r2SCAN meta-GGA run on rhombohedral PtCaH6 [R-3m] finished: mean energy to give off all its H2 = 0.62 eV per molecule, mass that it can give off as H2 = 2.51 %